crystal	symmetry	functional	result
MnNi14Ga	Amm2	r2SCAN	Drude plasma energy ħΩ_p 4.73 eV; √⟨v_F²⟩ 3.08 ×10⁵ m/s; bulk resistivity × electron mean free path 9.08 ×10⁻¹⁶ Ω m²; minimum plasma frequency 4.38 eV; largest intraband plasma frequency 5.11 eV; ρ × λ (best axis) 6.97 ×10⁻¹⁶ Ω m²
tetragonal Zr₂Pd₂CuAgIn₂	P-4m2	r2SCAN	wavelength of the reflectance dip 430 nm; R_min at the reflectivity dip 37 %
Ba2Ag5Al4Ge	Amm2	r2SCAN	reflectance at a wavelength of 450 nm 58 %; reflectance at a wavelength of 550 nm 53 %; reflectance at a wavelength of 633 nm 56 %; reflectance at a wavelength of 650 nm 57 %
monoclinic CuGa₂Al	P2₁/m	r2SCAN	spectral width of the indefinite-permittivity range 0.00 eV; average interband ε₂ between 800 and 2500 nm 35
Ca2CuAu4Si3	P-4m2	r2SCAN	spectral width of the indefinite-permittivity range 0.00 eV; average interband ε₂ between 800 and 2500 nm 28
MgRuSi	P4/nmm	r2SCAN	L* value 77; a* coordinate in CIELAB color space -2; CIELAB b* (+ yellow, − blue) 7; C* 7
PbZrO4	I41md	r2SCAN	C11 350 GPa; C12 10.3 GPa; C13 145 GPa; C33 337 GPa; C44 72.9 GPa; C66 28.1 GPa
triclinic C₂₆H₃₂F₂S₂	P-1	r2SCAN+rVV10	Vzz at the S nucleus 16.6 ×10²¹ V/m²; η of the EFG at S 0.59; S quadrupolar coupling constant CQ (absolute value) 27.8 MHz; highest zero-field quadrupole resonance frequency of the S nuclei 14.7 MHz; Vzz at the F nucleus 27.4 ×10²¹ V/m²; η of the EFG at F 0.17
orthorhombic Y₂NiIrIn₄	Amm2	r2SCAN	Im ε_inter at ħω = 3 eV 14; Im ε_inter at ħω = 5 eV 8.4
rhombohedral C₁₂H₃₀IKN₆O₆	R-3	r2SCAN+rVV10	ΔHf -0.42 eV/atom
monoclinic K₂NpS₃	C2/m	r2SCAN+rVV10	maximum spin moment within an atomic sphere 2.95 μ_B
tetragonal Tl₂MoOF₅	I4mm	r2SCAN+U+rVV10	Mo spin moment magnitude (with SOC) 0.46 μ_B; total spin mag. moment incl. SO coupling 1.00 μB per formula unit
monoclinic Eu(CH₃ON)₂(HCO₂)₃	C2	r2SCAN shifted to the HSE06 gap	direct-transition absorption onset at α = 1 × 10⁴ cm⁻¹ 3.17 eV; computed absorption onset energy minus bandgap 0.01 eV; direct-transition absorption onset at α = 10 × 10⁴ cm⁻¹ 3.35 eV; direct optical absorption coefficient α at λ = 589 nm 0.00 per μm; theoretical maximum power conversion efficiency of a 0.5 μm thick solar cell from direct absorption 2.9 %
Sc2Zr2Ir3	R-3m	r2SCAN	PDOS(EF) of scandium 3d orbitals per eV per atom of Sc 0.35; PDOS(EF) of zirconium 4d orbitals per eV per atom of Zr 0.40; PDOS(EF) of iridium 5d orbitals per eV per atom of Ir 0.12
triclinic Ag₅InCl₁₂	P-1	r2SCAN+rVV10	magnetization 0.11 T
monoclinic KBiCuCl₅	C2/c	r2SCAN+rVV10	mean net atomic charge of K from Bader analysis 0.88 e; mean net atomic charge of Bi from Bader analysis 1.72 e; mean net atomic charge of Cu from Bader analysis 0.69 e; mean net atomic charge of Cl from Bader analysis -0.66 e
monoclinic C₈H₁₀N₁₆O₅	C2/c	r2SCAN+rVV10	mean atoms-in-molecules (AIM) basin volume for C 7.0 Å^3; mean atoms-in-molecules (AIM) basin volume for H 2.4 Å^3; mean atoms-in-molecules (AIM) basin volume for O 15.3 Å^3; mean atoms-in-molecules (AIM) basin volume for N 12.2 Å^3
orthorhombic LiCrCl₄	Imma	r2SCAN+U shifted to the HSE06 gap	direct-transition absorption onset at α = 1 × 10⁴ cm⁻¹ 3.89 eV; computed absorption onset energy minus bandgap 0.79 eV; direct-transition absorption onset at α = 10 × 10⁴ cm⁻¹ 4.54 eV; direct optical absorption coefficient α at λ = 589 nm 0.00 per μm; theoretical maximum power conversion efficiency of a 0.5 μm thick solar cell from direct absorption 0.1 %
tetragonal ZrIr₄Zn₂Ge	P4/mmm	r2SCAN	bulk modulus K 233 GPa
Tl2ZrBr4Cl2	C2/m	HSE06	computed smallest direct band-gap energy Eg,dir 3.78 eV; computed Eg (with SOC) 3.60 eV; computed min. direct gap (incl. SOC) 3.72 eV
monoclinic Sr₂Ni₂Ir	C2/c	r2SCAN	real part of the relative permittivity at 633 nm 0.09; imaginary part of the dielectric constant at a wavelength of 633 nm 14
monoclinic Hf₂GaAl₆	C2/m	r2SCAN	real part of the relative permittivity at 633 nm -0.03; imaginary part of the dielectric constant at a wavelength of 633 nm 33
tetragonal SrIrIn₆	P4/mmm	r2SCAN	Fermi-level DOS including spin-orbit effects 0.34 per eV per atom
triclinic C₈H₁₀N₁₄O₄	P-1	r2SCAN+rVV10	C45 -0.7 GPa; C46 -0.1 GPa; C56 2.5 GPa